1. orthorhombic Pt2TiGe (Pmmn): r²SCAN calculated band gap 0.00 eV
2. monoclinic LaMnF6 (P21/m): r2SCAN+U highest magnetic moment on any atom 3.25 Bohr magnetons, saturation magnetization 0.00 T, E(lowest non-FM order) − E(FM) -24 meV per magnetic atom